Calculated properties

[r2SCAN+U and HSE06] triclinic BaCoRhO₆ (P1): maximum TSM electromechanical coupling k² = 1.2 %, maximum effective transverse piezoelectric coefficient e_31,f = 0.55 C/m², maximum thin-film energy harvesting figure of merit = 1.7 GPa
[r2SCAN] cubic TaMnCoGa (F4̄3m): maximum TSM electromechanical coupling k² = 0.4 %, maximum effective transverse piezoelectric coefficient e_31,f = 0.53 C/m², maximum thin-film energy harvesting figure of merit = 0.56 GPa
[r2SCAN and HSE06] monoclinic Eu₂GeS₄ (P2₁): maximum TSM electromechanical coupling k² = 3.7 %, maximum effective transverse piezoelectric coefficient e_31,f = 0.29 C/m², maximum thin-film energy harvesting figure of merit = 0.72 GPa
[r2SCAN+rVV10 and r2SCAN] tetragonal Al₂SeS₂ (I4₁md): maximum TSM electromechanical coupling k² = 1.2 %, maximum effective transverse piezoelectric coefficient e_31,f = 0.19 C/m², maximum thin-film energy harvesting figure of merit = 0.66 GPa
[r2SCAN] orthorhombic SrB₄S₇ (Pmn2₁): maximum TSM electromechanical coupling k² = 0.1 %, maximum effective transverse piezoelectric coefficient e_31,f = 0.05 C/m², maximum thin-film energy harvesting figure of merit = 0.02 GPa
[r2SCAN] monoclinic Zn₃Se₂S (Cc): maximum TSM electromechanical coupling k² = 0.0 %, maximum effective transverse piezoelectric coefficient e_31,f = 0.04 C/m², maximum thin-film energy harvesting figure of merit = 0 GPa
[r2SCAN] CdZn4Se5 (I-4m2): maximum TSM electromechanical coupling k² = 0.2 %, maximum effective transverse piezoelectric coefficient e_31,f = 0.07 C/m², maximum thin-film energy harvesting figure of merit = 0.1 GPa
[r2SCAN] tetragonal ZnGaAlSe₄ (I4̄): maximum TSM electromechanical coupling k² = 0.2 %, maximum effective transverse piezoelectric coefficient e_31,f = 0.09 C/m², maximum thin-film energy harvesting figure of merit = 0.09 GPa